Computed values

formula & symmetry & method & result \\
\hline
cubic Sn$_{3}$Ge$_{4}$Si & P$\bar{4}$3m, No. 215 & r²SCAN+rVV10 & shear modulus of elasticity 41 GPa; tensile modulus 101 GPa \\
tetragonal AgAu$_{2}$NbTe$_{4}$ & P$\bar{4}$2m, No. 111 & r²SCAN+rVV10 & average volume per atom 30.5 Å^3/atom \\
tetragonal Ba$_{4}$BiGaSb$_{2}$O$_{12}$ & P4/m, No. 83 & r²SCAN+rVV10 & magnetic moment per atom 0.00 Bohr magnetons per atom \\
orthorhombic Ca$_{2}$YAsSe$_{2}$ & Immm, No. 71 & TASK & computed offset of the lowest direct gap above the band gap from the TASK meta-GGA 0.30 eV \\